{"compound": "barium zinc fluoride BaZn2F6", "space_group": "C2/m", "method": "r²SCAN", "cell volume per atom [Å3/atom]": 16}
{"compound": "cesium tetrachlorogallate", "space_group": "Pnma", "method": "r²SCAN", "electronic contribution to the dielectric constant from r2SCAN": 2.48}
{"compound": "cesium niobium bismuth antimonide CsNb3Bi2Sb3", "space_group": "P63/mmc", "method": "r2SCAN+rVV10", "net magnetization [μ_B/atom]": 0.0}
{"compound": "BaCdZnO3", "space_group": "Pmmn", "method": "r²SCAN", "cell volume per atom [Å3/atom]": 15}
{"compound": "LuPtIn", "space_group": "P-62m", "method": "r²SCAN", "cell volume per atom [Å3/atom]": 21}
{"compound": "Mg2(difluoroterephthalate)(terephthalate)(dabco)", "method": "r2SCAN-D4", "Eb(NF3) [kJ/mol]": 20.9, "ρ [g/cm^3]": 0.743, "LCD [angstrom]": 9.09, "diameter of the largest sphere that can pass through the pores [angstrom]": 7.3}
{"compound": "CaCuN", "space_group": "P42/mmc", "method": "r2SCAN+rVV10", "net magnetization [μ_B/atom]": 0.0}
{"compound": "calcium copper antimonide CaCuSb", "space_group": "P4/nmm", "method": "r²SCAN", "formation energy [eV per atom]": -0.7}
{"compound": "GaAs incorporating 30% GaP and 10^19.24 magnesium atoms per cm³, grown at 1000 °C with anion share 0.8 under a hydrogen pressure of 10^−2 bar and subsequently heat-treated at 500 °C", "method": "Our DFT code (r2SCAN)", "log10 of the hole concentration in cm⁻³": 19.24, "acceptor level measured from the valence-band edge [eV]": 0.0263, "dopant chemical potential relative to saturation [eV]": -0.291}
{"compound": "AcPt2Si", "space_group": "Cmcm", "method": "r²SCAN", "cell volume per atom [Å3/atom]": 21}
{"compound": "strontium peroxide", "space_group": "I4/mmm", "system": "compare: structure", "method": "PBE against the same structure", "PBE energy relative to the lower-energy structure reported in the trial [meV atom⁻¹]": 37}
{"compound": "ZrOsSi", "space_group": "P-62m", "method": "r²SCAN", "formation energy [eV per atom]": -0.9}
{"compound": "lithium palladium chloride Li2PdCl6", "space_group": "P-1", "method": "r2SCAN+rVV10", "cell volume per atom [Å3/atom]": 21}
{"compound": "CsAs4O6F(001)", "space_group": "C2/m", "method": "HSE06, with the vacuum from r2SCAN+rVV10", "HSE06 ionization potential [eV]": 6.04, "E_vac − E_CBM (HSE06, most stable face) [eV]": 1.77}
{"compound": "Rb3IrF6", "space_group": "P21/c", "method": "r²SCAN", "ρ [g/cm^3]": 4.92, "decomposition energy ΔEd (compound minus competing phases) [meV atom⁻¹]": 9, "cohesive energy (E_coh) [eV per atom]": 3.96}
{"compound": "GaAs:Sn ([Sn] = 10^17 cm⁻³, growth temperature 800 °C, anion share 0.3)", "method": "VASP (PBEsol with hybrid band edges)", "log10 of the hole concentration in cm⁻³": 15.70, "acceptor level measured from the valence-band edge [eV]": 0.107, "log10 of the compensating charge density in cm⁻³": 16.68, "log₁₀ solid solubility (cm⁻³)": 19.02, "dopant chemical potential relative to saturation [eV]": -0.430}
{"compound": "magnesium copper zinc arsenide Mg3CuZn2As4", "space_group": "Pm", "method": "r²SCAN", "cell volume per atom [Å3/atom]": 19}
{"compound": "HfN electrode on a bilayer dielectric of 1.8-nm-thick HfO2 and 0.7-nm-thick SiO2 with 1 nitrogen atom(s) in the oxygen plane", "method": "drift-diffusion with the PBEsol/HSE06 barrier", "threshold voltage [V]": -0.360, "sheet carrier concentration in the channel [10¹²/cm²]": 17.4}
{"compound": "BiLaGeO6(2-1-12)", "space_group": "P312", "method": "band alignment in G0W0 (on r2SCAN's bands)", "E_vac − E_VBM at the G0W0 level [eV]": 7.86, "one-shot GW electron affinity at the most stable facet [eV]": 3.75}
{"compound": "Cs2SbF5", "space_group": "Cmcm", "method": "r²SCAN", "ρ [g/cm^3]": 4.70, "decomposition energy ΔEd (compound minus competing phases) [meV atom⁻¹]": -63, "cohesive energy (E_coh) [eV per atom]": 3.88}
{"compound": "ZrPbSi2O8", "space_group": "C2/m", "method": "r2SCAN+rVV10", "ρ [g/cm^3]": 5.97, "cohesive energy (E_coh) [eV per atom]": 6.16}
{"compound": "thorium nickel silicide ThNi2Si2", "space_group": "I4/mmm", "system": "(103) facet", "method": "RPBE", "remark": "on (103), nearest to Si", "RPBE energy of N2 fragments coadsorbed on neighboring sites [eV]": -0.83}
{"compound": "CaGe", "space_group": "Cmcm", "system": "(010) surface", "method": "r²SCAN", "E_vac − EF [eV]": 2.0}
{"compound": "TbPdAl", "space_group": "P-62m", "method": "r²SCAN", "ρ [g/cm^3]": 8.16, "decomposition energy ΔEd (compound minus competing phases) [meV atom⁻¹]": 11, "DOS(EF) [per eV per atom]": 0.64}
{"compound": "sodium magnesium scandium bromide NaMgScBr6", "space_group": "C2", "method": "r2SCAN+rVV10", "net magnetization [μ_B/atom]": 0.0}
{"compound": "lithium beryllium aluminum selenide LiBe2AlSe4", "space_group": "Pc", "method": "r²SCAN", "cell volume per atom [Å3/atom]": 20}
{"compound": "scandium fluoride Sc6F11", "space_group": "R-3m", "method": "r2SCAN+rVV10", "maximum local magnetic moment [Bohr magnetons]": 0.45, "Js [T]": 0.11, "magnitude of the spin polarisation of the Fermi-level density of states [%]": 100, "min(E_non-FM) − EFM [meV per magnetic atom]": 18}
{"compound": "Ba3MgS3Cl2", "space_group": "P63/mcm", "method": "r²SCAN", "ρ [g/cm^3]": 4.29, "decomposition energy ΔEd (compound minus competing phases) [meV atom⁻¹]": 48, "cohesive energy (E_coh) [eV per atom]": 4.53}
{"compound": "lithium barium oxide Li2BaO2", "space_group": "I4/mcm", "method": "r²SCAN", "cell volume per atom [Å3/atom]": 14}
{"compound": "InCl", "space_group": "Cmcm", "system": "(010) surface", "method": "r2SCAN+rVV10", "surface energy per unit area [J/m²]": 0.1}
{"compound": "Si: silicon with 1 As and 1 B added, and 1 Si removed, in charge state −1, structure f7cef6", "method": "Our DFT code (PBEsol)", "energy change from the start [eV]": -0.74}
{"compound": "intermetallic LaY2Cu4", "space_group": "Immm", "method": "r²SCAN", "formation energy [eV per atom]": -0.2}